Compound & Functional & Remark & Bond dissociation energy at 0 K [eV] \\
\hline
gas-phase dissociation SeMe → Se + CH3 & r2SCAN-D4//ωB97X-D3(BJ) & not checked against measurements & 2.62 \\